## MnRuRhGa (R3m), P = 12 GPa
PBEsol+DMFT results
calculated bandgap: 0.00 eV

## Au8In (I4/mmm)
DFT (PBEsol) results
remark: doubtful
D(E) averaged from about 0.2 eV below to about 0.2 eV above EF: 0.326 states/eV per atom

## MgSc2Fe (P4/mmm), +1% biaxial strain in the (001) plane
DFT (r2SCAN) results
relative change in the (001) interplanar spacing: -1.033 %

## WMo2Si2C5 (R3m)
PET-OMAD-S (machine-learned potential) results
V/N: 11.7 Å3/atom